Calculated properties

Formula  Case  Functional  Remark  Result
monoclinic hafnium oxide  B at an interstitial site, total magnetic moment 1 μB for q = +2 and 0 μB for q = +1, metastable configuration at q = +2  HISS  one charge is never the lowest (negative U); the host also self-traps holes; such values missed their lab check  vertical emission energy for radiative capture of a hole by the defect in charge state +1 2.12 eV; E$_{opt}$ (vertical), hole photoionization to the valence band from charge +2 5.16 eV
4H-silicon carbide  C monovacancy neighboring Si-site Ti, on a hexagonal C lattice site and a quasi-cubic Si lattice site, total spin moment 0 μB in the 0 charge state and 1 μB in the -1 charge state  DD-r2SCAN  the spin is unsure; a lower electronic state was found; such values missed their lab check  vertical emission energy for radiative capture of an electron by the defect in charge state 0 1.01 eV; vertical photoionization energy for electron emission from charge state -1 1.97 eV; vertical emission energy for radiative capture of a hole by the defect in charge state -1 1.53 eV; E$_{opt}$ (vertical), hole photoionization to the valence band from charge 0 2.49 eV